Simulation summary

| Crystal | Space group | Functional | Result | experiment |
|---|---|---|---|---|
| Sc6MoO12 | R-3 | Boltzmann equation in the hybrid HSE06 | share of the lattice thermal conductivity that is tunnelling between modes at 300 K by the Boltzmann equation in HSE06 22.04 %; ratio of the best direction's lattice thermal conductivity to the worst's at 300 K by the Boltzmann equation in HSE06 1.41; lattice thermal conductivity in its worst direction at 300 K by the Boltzmann equation in HSE06 3.87 W/(m K); mean width of the phonons, as a share of their frequency, in HSE06 at 300 K 3.9 %; mean lattice thermal conductivity at 300 K by the Boltzmann equation in HSE06 4.40 W/(m K) | - |
| hexagonal Sc2O2Se | P6_3/mmc, No. 194 | Boltzmann equation in the hybrid HSE06 | share of the lattice thermal conductivity that is tunnelling between modes at 300 K by the Boltzmann equation in HSE06 1.90 %; ratio of the best direction's lattice thermal conductivity to the worst's at 300 K by the Boltzmann equation in HSE06 1.05; lattice thermal conductivity in HSE06 at 300 K in the worst direction 12.41 W/(m K); mean width of the phonons, as a share of their frequency, at 300 K by the Boltzmann equation in HSE06 1.38 %; mean lattice thermal conductivity at 300 K by the Boltzmann equation in HSE06 12.80 W/(m K) | - |
| rhombohedral NdGa3(BO3)4 | R32, No. 155 | Boltzmann equation in the hybrid HSE06 | share of the lattice thermal conductivity that is tunnelling between modes at 300 K by the Boltzmann equation in HSE06 10.63 %; ratio of the best direction's lattice thermal conductivity to the worst's at 300 K by the Boltzmann equation in HSE06 1.25; lattice thermal conductivity in its worst direction at 300 K by the Boltzmann equation in HSE06 4.42 W/(m K); mean width of the phonons, as a share of their frequency, at 300 K by the Boltzmann equation in HSE06 1.82 %; mean lattice thermal conductivity in HSE06 at 300 K 4.8 W/(m K) | - |
| monoclinic Sc3AsTe3 | P2_1/m, No. 11 | Boltzmann equation in the hybrid HSE06 | share of the lattice thermal conductivity that is tunnelling between modes at 300 K by the Boltzmann equation in HSE06 3.57 %; mean width of the phonons, as a share of their frequency, at 300 K by the Boltzmann equation in HSE06 1.32 % | - |
| chalcopyrite ZnSiAs2 | - | Boltzmann equation in the hybrid HSE06 | share of the lattice thermal conductivity that is tunnelling between modes at 300 K by the Boltzmann equation in HSE06 0.76 %; ratio of the best direction's lattice thermal conductivity to the worst's at 300 K by the Boltzmann equation in HSE06 1.03; lattice thermal conductivity in its worst direction at 300 K by the Boltzmann equation in HSE06 20.70 W/(m K); mean width of the phonons, as a share of their frequency, in HSE06 at 300 K 0.5 %; mean lattice thermal conductivity at 300 K by the Boltzmann equation in HSE06 21.06 W/(m K) | thermal conductivity = 0.14 W/(cm K) (300 K) |
| Al5As3Se3 | Pmm2 | Boltzmann equation in the hybrid HSE06 | share of the lattice thermal conductivity that is tunnelling between modes at 300 K by the Boltzmann equation in HSE06 0.94 %; ratio of the lattice thermal conductivity in HSE06 at 300 K in the best direction to that in the worst 2.56; lattice thermal conductivity in HSE06 at 300 K in the worst direction 9.06 W/(m K); mean width of the phonons, as a share of their frequency, in HSE06 at 300 K 0.5 %; mean lattice thermal conductivity at 300 K by the Boltzmann equation in HSE06 15.24 W/(m K) | - |
| MgSnN2 | Pna21 | Boltzmann equation in the hybrid HSE06 | share of the lattice thermal conductivity that is tunnelling between modes at 300 K by the Boltzmann equation in HSE06 0.20 %; ratio of the best direction's lattice thermal conductivity to the worst's at 300 K by the Boltzmann equation in HSE06 1.09; lattice thermal conductivity in its worst direction at 300 K by the Boltzmann equation in HSE06 44.91 W/(m K); mean width of the phonons, as a share of their frequency, at 300 K by the Boltzmann equation in HSE06 0.36 %; mean lattice thermal conductivity in HSE06 at 300 K 46.7 W/(m K) | - |
| orthorhombic LaBO3 | Pnma, No. 62 | Boltzmann equation in the hybrid HSE06 | share of the lattice thermal conductivity that is tunnelling between modes at 300 K by the Boltzmann equation in HSE06 10.71 %; ratio of the best direction's lattice thermal conductivity to the worst's at 300 K by the Boltzmann equation in HSE06 1.02; lattice thermal conductivity in its worst direction at 300 K by the Boltzmann equation in HSE06 3.13 W/(m K); mean width of the phonons, as a share of their frequency, at 300 K by the Boltzmann equation in HSE06 3.07 %; mean lattice thermal conductivity in HSE06 at 300 K 3.16 W/(m K) | - |
| Y2AuTe | Cmcm | Boltzmann equation in the hybrid HSE06 | share of the lattice thermal conductivity that is tunnelling between modes at 300 K by the Boltzmann equation in HSE06 3.67 %; mean width of the phonons, as a share of their frequency, at 300 K by the Boltzmann equation in HSE06 1.30 % | - |
| cubic ordered Mg0.25Zn0.75S | P-43m, No. 215 | Boltzmann equation in the hybrid HSE06 | share of the lattice thermal conductivity that is tunnelling between modes at 300 K by the Boltzmann equation in HSE06 1.26 %; ratio of the best direction's lattice thermal conductivity to the worst's at 300 K by the Boltzmann equation in HSE06 1.00; lattice thermal conductivity in its worst direction at 300 K by the Boltzmann equation in HSE06 18.59 W/(m K); mean width of the phonons, as a share of their frequency, at 300 K by the Boltzmann equation in HSE06 1.27 %; mean lattice thermal conductivity in HSE06 at 300 K 18.6 W/(m K) | - |
| rhombohedral CdAl4As4S | R3m, No. 160 | Boltzmann equation in the hybrid HSE06 | share of the lattice thermal conductivity that is tunnelling between modes at 300 K by the Boltzmann equation in HSE06 0.00 %; ratio of the best direction's lattice thermal conductivity to the worst's at 300 K by the Boltzmann equation in HSE06 2.91; lattice thermal conductivity in its worst direction at 300 K by the Boltzmann equation in HSE06 8.68 W/(m K); mean width of the phonons, as a share of their frequency, at 300 K by the Boltzmann equation in HSE06 0.50 %; mean lattice thermal conductivity in HSE06 at 300 K 19.74 W/(m K) | - |
| orthorhombic ZnGeN2 | Pna21 | Boltzmann equation in the hybrid HSE06 | share of the lattice thermal conductivity that is tunnelling between modes at 300 K by the Boltzmann equation in HSE06 0.34 %; ratio of the best direction's lattice thermal conductivity to the worst's at 300 K by the Boltzmann equation in HSE06 1.08; lattice thermal conductivity in its worst direction at 300 K by the Boltzmann equation in HSE06 62.46 W/(m K); mean width of the phonons, as a share of their frequency, at 300 K by the Boltzmann equation in HSE06 0.72 %; mean lattice thermal conductivity in HSE06 at 300 K 64.8 W/(m K) | - |
| CdSi2O5 | Pbam | Boltzmann equation in the hybrid HSE06 | share of the lattice thermal conductivity that is tunnelling between modes at 300 K by the Boltzmann equation in HSE06 10.01 %; ratio of the best direction's lattice thermal conductivity to the worst's at 300 K by the Boltzmann equation in HSE06 1.65; lattice thermal conductivity in its worst direction at 300 K by the Boltzmann equation in HSE06 5.86 W/(m K); mean width of the phonons, as a share of their frequency, at 300 K by the Boltzmann equation in HSE06 1.53 %; mean lattice thermal conductivity in HSE06 at 300 K 7.55 W/(m K) | - |
| MgHg4S5 | I-4m2 | Boltzmann equation in the hybrid HSE06 | share of the lattice thermal conductivity that is tunnelling between modes at 300 K by the Boltzmann equation in HSE06 9.74 %; ratio of the best direction's lattice thermal conductivity to the worst's at 300 K by the Boltzmann equation in HSE06 1.46; lattice thermal conductivity in its worst direction at 300 K by the Boltzmann equation in HSE06 1.27 W/(m K); mean width of the phonons, as a share of their frequency, in HSE06 at 300 K 5.6 %; mean lattice thermal conductivity at 300 K by the Boltzmann equation in HSE06 1.66 W/(m K) | - |
| spinel ZnIn2O4 | Fd-3m | Boltzmann equation in the hybrid HSE06 | share of the lattice thermal conductivity that is tunnelling between modes at 300 K by the Boltzmann equation in HSE06 2.57 %; ratio of the best direction's lattice thermal conductivity to the worst's at 300 K by the Boltzmann equation in HSE06 1.00; lattice thermal conductivity in its worst direction at 300 K by the Boltzmann equation in HSE06 17.13 W/(m K); mean width of the phonons, as a share of their frequency, at 300 K by the Boltzmann equation in HSE06 1.61 %; mean lattice thermal conductivity at 300 K by the Boltzmann equation in HSE06 17.13 W/(m K); mean lattice thermal conductivity in HSE06 at 300 K in grains of 20 nm 4.08 W/(m K) | - |
| InAlSb2 | R3m | Boltzmann equation in the hybrid HSE06 | share of the lattice thermal conductivity that is tunnelling between modes at 300 K by the Boltzmann equation in HSE06 0.20 %; ratio of the best direction's lattice thermal conductivity to the worst's at 300 K by the Boltzmann equation in HSE06 1.40; lattice thermal conductivity in its worst direction at 300 K by the Boltzmann equation in HSE06 14.73 W/(m K); mean width of the phonons, as a share of their frequency, at 300 K by the Boltzmann equation in HSE06 0.46 %; mean lattice thermal conductivity at 300 K by the Boltzmann equation in HSE06 18.69 W/(m K); mean lattice thermal conductivity in HSE06 at 300 K in grains of 20 nm 3.3 W/(m K) | - |
| hexagonal ScAlCO | P6_3mc, No. 186 | Boltzmann equation in the hybrid HSE06 | share of the lattice thermal conductivity that is tunnelling between modes at 300 K by the Boltzmann equation in HSE06 0.55 %; ratio of the best direction's lattice thermal conductivity to the worst's at 300 K by the Boltzmann equation in HSE06 1.15; lattice thermal conductivity in its worst direction at 300 K by the Boltzmann equation in HSE06 24.75 W/(m K); mean width of the phonons, as a share of their frequency, at 300 K by the Boltzmann equation in HSE06 0.89 %; mean lattice thermal conductivity at 300 K by the Boltzmann equation in HSE06 27.26 W/(m K); mean lattice thermal conductivity in HSE06 at 300 K in grains of 20 nm 8.87 W/(m K) | - |
| tetragonal CuCr2O4 | I4_1/amd, No. 141 | Boltzmann equation in the hybrid HSE06 | share of the lattice thermal conductivity that is tunnelling between modes at 300 K by the Boltzmann equation in HSE06 7.04 %; mean width of the phonons, as a share of their frequency, at 300 K by the Boltzmann equation in HSE06 2.20 % | - |
| monoclinic Cr2O(PO4) | C2/c, No. 15 | Boltzmann equation in the hybrid HSE06 | share of the lattice thermal conductivity that is tunnelling between modes at 300 K by the Boltzmann equation in HSE06 5.17 %; mean width of the phonons, as a share of their frequency, at 300 K by the Boltzmann equation in HSE06 1.52 % | - |
| tetragonal Ag2InGaS4 | I-42m, No. 121 | Boltzmann equation in the hybrid HSE06 | share of the lattice thermal conductivity that is tunnelling between modes at 300 K by the Boltzmann equation in HSE06 5.82 %; ratio of the best direction's lattice thermal conductivity to the worst's at 300 K by the Boltzmann equation in HSE06 1.25; lattice thermal conductivity in its worst direction at 300 K by the Boltzmann equation in HSE06 1.68 W/(m K); mean width of the phonons, as a share of their frequency, at 300 K by the Boltzmann equation in HSE06 3.23 %; mean lattice thermal conductivity in HSE06 at 300 K 2 W/(m K) | - |
| FeSi-type OsSi | P213 | Boltzmann equation in the hybrid HSE06 | share of the lattice thermal conductivity that is tunnelling between modes at 300 K by the Boltzmann equation in HSE06 0.32 %; ratio of the best direction's lattice thermal conductivity to the worst's at 300 K by the Boltzmann equation in HSE06 1.00; lattice thermal conductivity in its worst direction at 300 K by the Boltzmann equation in HSE06 21.24 W/(m K); mean width of the phonons, as a share of their frequency, in HSE06 at 300 K 0.5 %; mean lattice thermal conductivity at 300 K by the Boltzmann equation in HSE06 21.24 W/(m K) | - |
| MgBeSi2P4 | I-4 | Boltzmann equation in the hybrid HSE06 | share of the lattice thermal conductivity that is tunnelling between modes at 300 K by the Boltzmann equation in HSE06 0.23 %; ratio of the lattice thermal conductivity in HSE06 at 300 K in the best direction to that in the worst 1.03; lattice thermal conductivity in HSE06 at 300 K in the worst direction 37.58 W/(m K); mean width of the phonons, as a share of their frequency, in HSE06 at 300 K 0.4 %; mean lattice thermal conductivity at 300 K by the Boltzmann equation in HSE06 37.96 W/(m K) | - |
| schafarzikite-type NiSb2O4 | - | Boltzmann equation in the hybrid HSE06 | share of the lattice thermal conductivity that is tunnelling between modes at 300 K by the Boltzmann equation in HSE06 10.16 %; mean width of the phonons, as a share of their frequency, in HSE06 at 300 K 2.2 % | - |
| trigonal ordered Ga0.5Al0.5N | P3m1, No. 156 | Boltzmann equation in the hybrid HSE06 | share of the lattice thermal conductivity that is tunnelling between modes at 300 K by the Boltzmann equation in HSE06 0.03 %; ratio of the best direction's lattice thermal conductivity to the worst's at 300 K by the Boltzmann equation in HSE06 1.55; lattice thermal conductivity in HSE06 at 300 K in the worst direction 138.58 W/(m K); mean width of the phonons, as a share of their frequency, at 300 K by the Boltzmann equation in HSE06 0.30 %; mean lattice thermal conductivity at 300 K by the Boltzmann equation in HSE06 189.63 W/(m K) | - |